Computed values

[DFT-PBEsol] IrNi3B2, (100)-oriented slab, around 11 Å thick, {111} surface in the parent cubic setting, substitutional Co on the outermost Ir sites: density of states within about 0.2 eV of the Fermi level = 0.694 states/eV per atom, spin polarisation near the Fermi level = -30.75 %, largest spin moment on one atom = 1.073 μB
[HSE03] Sc5PtAu4(101) surface [P4/mmm, #123], 6.6-Å-thick slab: density of states within about 0.2 eV of the Fermi level = 0.554 states/eV per atom
[DFT-PBEsol] YAgCuIn(110) surface [F-43m, #216], 4.8-Å-thick slab: density of states within about 0.2 eV of the Fermi level = 0.563 states/eV per atom
[r2SCAN+rVV10] V3C [Cmcm], (110) surface, 8.4 Å film: density of states within about 0.2 eV of the Fermi level = 0.651 states/eV per atom
[DFT-HSE06] Cr2NiB2(100) surface [Immm, #71], 10.6-Å-thick slab: density of states within about 0.2 eV of the Fermi level = 0.353 states/eV per atom
[DFT-PBEsol] Mg3Ir2PdIn3 [P-62m], (10-10) surface, 19.9 Å film: density of states within about 0.2 eV of the Fermi level = 0.413 states/eV per atom
[DFT-r2SCAN] Pd2CuIn [I4/mmm, #139]: density of states within about 0.2 eV of the Fermi level = 0.237 states/eV per atom, mean Fermi velocity = 10.69 10⁵ m/s
[DFT-HSE06] Pd6CuAs [I4/mmm, #139]: density of states within about 0.2 eV of the Fermi level = 0.396 states/eV per atom
[DFT-HSE06] ZrRuPdGa(100) surface [I-4m2, #119], 6.3-Å-thick slab: density of states within about 0.2 eV of the Fermi level = 0.599 states/eV per atom
[DFT-PBEsol] Mg2ZrIr3(010) surface [Cmmm, #65], 13.4-Å-thick slab: density of states within about 0.2 eV of the Fermi level = 0.538 states/eV per atom
[DFT-PBEsol] Sn6AsTe3S2(010) surface [C2/m, #12], 12.7-Å-thick slab: density of states within about 0.2 eV of the Fermi level = 0.308 states/eV per atom
[r2SCAN+rVV10] HfCoSi3 [Cmmm]: density of states within about 0.2 eV of the Fermi level = 0.258 states/eV per atom
[DFT-r2SCAN] ZrAg5(110) surface [C2/m, #12], 11.0-Å-thick slab: density of states within about 0.2 eV of the Fermi level = 0.483 states/eV per atom
[DFT-PBEsol] Ir8Ni(110) surface [I4/mmm, #139], 11.4-Å-thick slab: density of states within about 0.2 eV of the Fermi level = 1.251 states/eV per atom
[DFT-PBEsol] LuBiO2 [R-3m], (11-20) surface, 3.4 Å film: density of states within about 0.2 eV of the Fermi level = 0.384 states/eV per atom
[DFT-HSE06] Ti2NSb [P63/mmc, #194]: density of states within about 0.2 eV of the Fermi level = 0.360 states/eV per atom